At the ωB97X-D3(BJ) level, gaseous SiCl3(OMe)⁻ (doublet, anion of: trichloro(methoxy)silane) shows a Hirshfeld charge on the Si atom of 0.21 e, a least positive Hirshfeld charge on one Cl atom of -0.35 e, a most positive Hirshfeld charge on one Cl atom of -0.25 e, a Hirshfeld charge on the methoxo ligand of -0.27 e, a Hirshfeld spin population on the Si atom of 0.54 and a lowest Hirshfeld spin population on one Cl atom of 0.06.
At the ωB97X-D3(BJ) level, gaseous SiI(OMe)3 (name: iodotrimethoxysilane) shows a Hirshfeld charge on the Si atom of 0.48 e, a Hirshfeld charge on the I atom of -0.12 e and a Hirshfeld charge on each methoxo ligand of -0.12 e.
According to ωB97X-D3(BJ), gaseous SiH(vinyl)⁻ (doublet, anion of: hydrido(vinyl)silicon) has a Hirshfeld charge on the Si atom of -0.41 e, a Hirshfeld charge on the lone H on the central Si of -0.16 e, a Hirshfeld charge on the vinyl ligand of -0.43 e, a Hirshfeld spin population on the Si atom of 0.72, a Hirshfeld spin population on the lone H on the central Si of 0.03 and a Hirshfeld spin population on the vinyl ligand of 0.26.
At the ωB97X-D3(BJ) level, gaseous SiEt3Cl (name: chlorotriethylsilane) shows a Hirshfeld charge on the Si atom of 0.37 e, a Hirshfeld charge on each ethyl ligand of -0.07 e and a Hirshfeld charge on the Cl atom of -0.17 e.
According to ωB97X-D3(BJ), gaseous SiFI2 (name: fluorodiiodosilyl radical) has a Hirshfeld charge on the Si atom of 0.27 e, a Hirshfeld charge on the F atom of -0.19 e, a Hirshfeld charge on each I atom of -0.04 e, a Hirshfeld spin population on the Si atom of 0.60, a Hirshfeld spin population on the F atom of 0.06 and a Hirshfeld spin population on each I atom of 0.17.
At the ωB97X-D3(BJ) level, gaseous SiF2(OEt) (name: ethoxodifluorosilicon) shows a Hirshfeld charge on the Si atom of 0.49 e, a Hirshfeld charge on each F atom of -0.19 e, a Hirshfeld charge on the ethoxo ligand of -0.10 e, a Hirshfeld spin population on the Si atom of 0.75, a Hirshfeld spin population on each F atom of 0.07 and a Hirshfeld spin population on the ethoxo ligand of 0.11.
According to ωB97X-D3(BJ), gaseous SiHMe⁻ (doublet, anion of: hydrido(methyl)silicon) has a Hirshfeld charge on the Si atom of -0.51 e, a Hirshfeld charge on the lone H on the central Si of -0.18 e, a Hirshfeld charge on the methyl ligand of -0.31 e, a Hirshfeld spin population on the Si atom of 0.86, a Hirshfeld spin population on the lone H on the central Si of 0.04 and a Hirshfeld spin population on the methyl ligand of 0.10.
According to ωB97X-D3(BJ), gaseous SiEtCl3 (name: trichloro(ethyl)silane) has a Hirshfeld charge on the Si atom of 0.36 e, a Hirshfeld charge on the ethyl ligand of -0.05 e and a Hirshfeld charge on each Cl atom of -0.10 e.